Computed values

Crystal; Space group; Functional; Theoretical fundamental gap including spin–orbit effects [eV]
Hf4SnSb7; No. 6; r²SCAN; 0.00
Ir2Ge3; No. 167; r²SCAN; 0.00
Ca2Cu4AuAs3; No. 115; HSE; 0.00
Sr2Pd3Sn5; Ibam; r²SCAN; 0.00